Simulation summary

formula & symmetry & system & functional & remark & maximum zone-center phonon frequency (no LO-TO splitting) [1/cm] \\
\hline
Cs2SnCl4I2 & I4/mmm & - & GGA-PBEsol & without LO-TO splitting & 274 \\
UFe2P2 & P4/nmm & +1.5% biaxial strain in the (001) plane, other dimensions held & MACE-MPA-0 (machine-learned potential) & without LO-TO splitting & 341 \\